crystal, case, functional, remark, minimum Pd–Pd bond length [Å], longest Pd–Pd bond length [Å], surface–adsorbate Pd–C bond length [Å], surface–adsorbate Pd–Mo bond length [Å]
bare Pd(111), "surface Pd atom (bonded to 9 Pd, and to C and Mo of the adsorbate; level with the adsorbate-free surface's top heavy atom; one of 2 alike) beside reacted Mo(CO)6 (split into C5MoO5 (on Pd) and CO (on Pd)), coverage 0.95 per nm²", r²SCAN+rVV10, other products may be lower, 2.71, 2.91, 2.23, 2.64